DFT results

NiPt(10-10) surface (space group #166), 6.2 Å film | DFT-PBEsol | surface formation energy 2.30 J/m^2